Simulation summary

gamma-MnS, external pressure of 4.5 GPa
functional: PBEsol+SOC
remark: not the ground state
total magnetic moment per atom: 2.28 Bohr magnetons per atom

Fe₂Co₅ in Immm
functional: GGA-PBEsol
DOS near E_F (about ±0.2 eV): 1.005 states/eV per atom
spin polarisation of the electronic states near the Fermi level: -52.52 %
max. atomic spin moment m_s: 2.474 Bohr magnetons